| formula | space group | functional | width of the photon-energy range with indefinite permittivity [eV] | CIELAB chroma C*ab | perceptual lightness L* | a* | b* value | minimum plasma frequency over polarization directions [eV] |
|---|---|---|---|---|---|---|---|---|
| cubic GeLi2Pd | F-43m | r²SCAN | 0.00 | 35 | 93 | -6 | 34 | 7.45 |
| hexagonal CaHgPb | P63mc | r²SCAN | 0.00 | 4 | 85 | -4 | 0.00 | 1.99 |